{"formula": "HfSnO4", "sg": "No. 65", "xc": "HSE06 hybrid DFT", "computed band gap [eV]": 4.09}
{"formula": "SnZnO2", "sg": "P21/m", "xc": "HSE06@PBE", "computed band gap [eV]": 1.78}
{"formula": "TeMoO6", "case": "sheet, on the lattice of WMoO6", "xc": "rVV10", "remark": "doubtful", "valence band maximum below the vacuum level [eV]": 8.22}
{"formula": "In4PbTe3", "sg": "I4/mcm", "xc": "PBE0", "remark": "doubtful: the k-points may have missed a band edge, or a crossing of bands", "computed lowest direct band-gap energy E_dir [eV]": 1.249}